CaO4Se (space group P2_1/c) by r2SCAN => conduction-band effective mass 0.63 m₀